formula, system, functional, remark, result
amorphous HfO₂ with a surface OH density of 6.7 nm⁻², "surface O atom (bonded to H, and to C of the adsorbate; donating an H bond to O; 0.2 Å below the adsorbate-free surface's top heavy atom) beside reacted HCHO (turned into CH3O2 (with OH from the slab, on Hf)), areal coverage of 0.84 per square nanometer", HSE06 ΔSCF on r2SCAN+rVV10 geometries, "its lab check passed, but had no case like this; one small patch, and a learned potential made the glass; other products may be lower", "core-level O 1s binding energy (from the vacuum level of the adsorbate-free surface, calibrated to one measured line) 536.67 eV; core-level O 1s binding-energy shift (relative to the substrate's own line) 2.32 eV"
dried a-SiO₂ slab with a free OH coverage of 1.4 nm⁻² and strained Si exposed at the surface, "O atom (in C3H5O2; bonded to C, and to Si of the surface) of reacted EtCOOH (split into C3H5O2 (on Si) and H (on O)), areal coverage of 0.69 per square nanometer", r2SCAN ΔSCF on r2SCAN+rVV10 geometries, "its lab check passed, but had no case like this; one small patch, and a learned potential made the glass; the surface is metastable, as it has a lower form; other products may be lower", "core-level O 1s binding energy (from the vacuum level of the adsorbate-free surface, calibrated to one measured line) 539.08 eV; core-level O 1s binding-energy shift (relative to the substrate's own line) 0.91 eV; initial-state part of the O 1s shift (relative to the substrate's own line) 0.91 eV; final-state (screening) part of the O 1s shift (relative to the substrate's own line) 0.00 eV"
hydroxylated α-Al₂O₃(0001) slab carrying 15.3 bridging OH groups per square nanometer of surface, "O atom (bonded to C and Sn; accepting an H bond from O; one of 4 alike) of intact adsorbed Sn(OMe)4, areal coverage of 0.73 per square nanometer", PBEsol ΔSCF on r2SCAN+rVV10 geometries, "its lab check passed, but had no case like this", "core-level O 1s binding energy (from the vacuum level of the adsorbate-free surface, calibrated to one measured line) 535.80 eV; core-level O 1s binding-energy shift (relative to the substrate's own line) 1.46 eV"